{"compound": "CsCuMnCl5", "space_group": "C2/c", "method": "r²SCAN+U+rVV10", "mean electron mass [electron masses]": 1.90}
{"compound": "AgTe₃I", "space_group": "Pmna", "method": "r²SCAN+rVV10", "energy of formation [eV per atom]": -0.1}
{"compound": "Hf₄Co₃Rh", "space_group": "R-3m", "method": "r2SCAN meta-GGA", "states at the Fermi level per eV per atom of its element (Hf 5d)": 0.51, "states at the Fermi level per eV per atom of its element (Co 3d)": 0.15, "states at the Fermi level per eV per atom of its element (Rh 4d)": 0.13}
{"compound": "TaRu3", "space_group": "P63/mmc", "method": "r2SCAN meta-GGA", "colour CIELAB (L*)": 83, "colour CIELAB (a*)": 2, "colour CIELAB (b*)": 2, "colour CIELAB (C*)": 2}
{"compound": "GaSbF₆", "space_group": "C2/m", "method": "r2SCAN meta-GGA", "quadrupole coupling size (Sb) [MHz]": 13.3, "highest NQR line (Sb) [MHz]": 4.00}
{"compound": "RbCaTiCl₆", "space_group": "C2/c", "method": "HSE06 hybrid DFT", "sizes of the largest moments within atomic spheres (Ti) [μB]": 0.83}
{"compound": "YTiGe", "space_group": "I4/mmm", "method": "r2SCAN meta-GGA", "elastic constant (C11) [GPa]": 144, "elastic constant (C12) [GPa]": 66.8, "elastic constant (C13) [GPa]": 55.4, "elastic constant (C33) [GPa]": 171, "elastic constant (C44) [GPa]": 62.9, "elastic constant (C66) [GPa]": 96.6}
{"compound": "LiTlNd₂Mo₄O₁₆", "space_group": "C2/c", "method": "r²SCAN shifted to the HSE06 gap", "refractive index at long wavelengths": 2.12, "electronic permittivity": 4.51, "refractive index at 589 nm": 2.19, "birefringence at long wavelengths": 0.034, "birefringence at 589 nm": 0.039, "Abbe number": 23}
{"compound": "Pd₅Au₂Bi", "space_group": "I4/mmm", "method": "r2SCAN meta-GGA", "states at the Fermi level per eV per atom of its element (Pd 4d)": 0.45, "states at the Fermi level per eV per atom of its element (Au 5d)": 0.14, "states at the Fermi level per eV per atom of its element (Bi 6s)": 0.067, "states at the Fermi level per eV per atom of its element (Bi 6p)": 0.65}
{"compound": "V₂Ni₉Ga", "space_group": "P4/mmm", "method": "r2SCAN meta-GGA", "interband ε2 (0.5 eV)": 39, "interband ε2 (0.75 eV)": 60, "interband ε2 (1 eV)": 58, "interband ε2 (1.25 eV)": 59, "interband ε2 (1.5 eV)": 60, "interband ε2 (2 eV)": 39}
{"compound": "Na3HfV2S6", "space_group": "C2/m", "method": "r2SCAN meta-GGA", "energy of formation [eV per atom]": -1.5}
{"compound": "FeIrSi", "space_group": "Pnma", "method": "r2SCAN meta-GGA", "states at the Fermi level [per eV per atom]": 0.57}
{"compound": "Pr(SO₄)(OH)", "space_group": "P2₁/c", "method": "r2SCAN meta-GGA", "quadrupole coupling size (S) [MHz]": 2.73, "highest NQR line (S) [MHz]": 1.43}
{"compound": "CaIrSi₂", "space_group": "Cmcm", "method": "r2SCAN meta-GGA", "permittivity at 633 nm (ε1)": -3.3, "permittivity at 633 nm (ε2)": 9.9}
{"compound": "LaNi₂Zn₁₀", "space_group": "Fmmm", "method": "r2SCAN meta-GGA", "absorption of a small sphere in water (400 to 700 nm) [μm²/μm³]": 14, "absorption of a small sphere in water (700 to 1350 nm) [μm²/μm³]": 4.3}
{"compound": "BaZn₂Ga₆", "space_group": "P4/mmm", "method": "r2SCAN meta-GGA", "remark": "metallic, and in good metals electrons carry most of the heat", "bulk over shear modulus": 2.40, "longitudinal sound speed [km/s]": 3.71, "transverse sound speed [km/s]": 1.92, "mean sound speed [km/s]": 2.15, "Debye temperature [K]": 235, "minimum lattice thermal conductivity [W/(m K)]": 0.57}